Computed values

CaRuIrSi2 (I-4m2) by r2SCAN => ρλ figure of merit for c-axis transport 11.10 10⁻¹⁶ Ω m²
Ca2PF (Pmmn), +3% biaxial strain in the (001) plane by HSE06 => mean atomic volume 22.1 Å^3/atom
Ga4BAs5 (R3m), -0.5% uniaxial strain along [11-20] by r2SCAN => ΔE vs. the undeformed cell 0.209 meV per atom, applied uniaxial stress (σ > 0 for tension) -0.639 GPa
WReS3Te (P3m1) by r2SCAN+D3(BJ) => length of lattice vector a 3.195 Å, unit-cell parameter c 13.06 Å, crystallographic density Dx 8.540 g cm⁻³, mean NN distance 2.452 Å, distance from sulfur to the closest atom in its first coordination shell 2.346 Å, maximum first-shell S–neighbour separation r_max 2.411 Å
ordered Y3Zn0.5Hg1.5In (I4mm) by PBEsol => mean atomic volume 24.5 Å^3/atom
MgNiCuSn (F-43m) by HSE06 => bulk elastic modulus 105 GPa
Ag2SnTe3 (Cmc21) by PBEsol => bulk elastic modulus 44 GPa
L12-ordered Pt3Ni, +2.25% shear strain between [110] and [001] by MACE-MPA-0 (machine-learned potential) (remark: without LO-TO splitting) => highest optical phonon frequency at Γ 196 cm-1
BaMnPF (P4/nmm) by optPBE-vdW => enthalpy of formation -1.99 eV per atom
In2BNP2 (Cm), -2.25% uniaxial strain along [001] by r2SCAN => mean atomic volume 17.0 Å^3/atom
Ti5Ru (Cmmm), +3% uniaxial strain along [100] by HSE06 => near-Fermi-level density of states (DOS, window half-width ≈ 0.2 eV) 0.717 states/eV per atom, ΔE vs. the undeformed cell 9.961 meV per atom, applied uniaxial stress (σ > 0 for tension) 6.463 GPa
KSrRhH6 (F-43m), +3% biaxial strain in the (110) plane, other dimensions held by r2SCAN+D3(BJ)-ATM => calculated E_gap 3.32 eV